Simulation summary

ZnCu (Pnma) | r²SCAN | absolute value of eQV_zz/h at the zinc nucleus 1.97 MHz | frequency of the uppermost Zn NQR line 0.585 MHz
GaKOS (Pmc2<sub>1</sub>) | r²SCAN | energy separation ΔE to the next valence band 0.20 eV